Computed values

PBE0-D3(BJ) run on gas-phase reaction Cr(CO)5(PF3) → Cr(CO)4(PF3) + CO finished: Cr-C bond length to the leaving ligand in the reactant = 1.888 Å, total WMBO to the leaving ligand = 0.78, relaxed force constant of the breaking bond = 246 N/m, Q_Bader(L), L = leaving ligand, reactant geometry = -0.20 e, non-ZPE-corrected dissociation energy to fragments in their unrelaxed geometries = 204 kJ mol⁻¹